compound & space group & system & theory & result \\
\hline
(101) surface of α-cristobalite SiO$_2$ with a single-silanol density of 4.9 nm⁻² & - & O atom (bonded to C and Ga; accepting 2 H bonds from O) of intact adsorbed GaMe2(OiPr), surface coverage 0.61 nm⁻² & r2SCAN+rVV10 & d_O-C 1.45 angstrom; d_O-Ga 1.91 angstrom; minimum H···A hydrogen-bond distance with this atom as acceptor A and O as donor 1.63 angstrom; height relative to the topmost heavy atom of the surface before adsorption 1.4 angstrom \\
monoclinic hafnia & P2$_1$/c & complex formed by a W atom occupying a Hf lattice site and a La atom occupying a Hf lattice site (WHf–LaHf), charge -1, spin 1, about C1 symmetry, nucleus: Hf with 7 O at 2.04 to 2.24 Å, 3.49 Å from the atom with the most spin & HSE06 & Voronoi spin population of the atom 0.003 electrons; d contribution to the site's PAW-sphere spin magnetisation 0.003 electrons \\
CH$_2$CH$_2$OH adsorbate on Ru(0001) predosed with 1.3 dmbd per square nanometre & - & 1.59 nm² cell, dmbd: 2,3-dimethylbutadiene & rev-vdW-DF2 & net Bader charge of the adsorbate -0.29 e; adsorbate-induced work function change -0.23 eV; maximum harmonic vibrational wavenumber of the adsorbate 3504 cm-1 \\